* TaNbCo4 [Cmc21]: r2SCAN (remark: doubtful) volume 13.0 Å³/atom
* AgAlCu<sub>2</sub> [P4mm, tetragonal]: HISS electronic density of states near the Fermi level (within about 0.4 eV) 0.197 states/eV per atom
* Sr4PbS5 [I4/mmm], (100) surface, 8.4 Å film: GAM electron affinity χ 2.54 eV
* SnMoS2Se2 [P1], Sb substituting for S (site 1 of 4), 1 in 12: r2SCAN electronic density of states near the Fermi level (within about 0.4 eV) 0.304 states/eV per atom
* FeTaZr<sub>2</sub>, thin (110)-oriented layer, roughly 9 Å in thickness, outermost Fe sites occupied by Ru: PBEsol electronic density of states near the Fermi level (within about 0.2 eV) 0.885 states/eV per atom
* FeNi<sub>2</sub> [I4/mmm, tetragonal]: PET-OMat-S (machine-learned potential) (remark: without LO-TO splitting) highest phonon wavenumber at q = 0 (without LO–TO splitting) 281 1/cm
* Ga<sub>5</sub>Ti<sub>4</sub>V(110) surface [P4/mmm, tetragonal], film thickness 5.8 Å: r2SCAN (remark: doubtful) mean NN distance 2.759 Å, extent of the slab's atomic coordinates along the surface normal 4.068 Å, shortest interatomic distance 2.678 Å
* Ga<sub>2</sub>N<sub>4</sub>SnZn [I-4, tetragonal], neutral Zn<sub>Sn</sub> defect, 40-site supercell, all Δμ = 0 relative to the elemental phases: N12 (remark: doubtful: it includes the strain energy of another functional's geometry) ΔE<sub>f</sub> 2.97 eV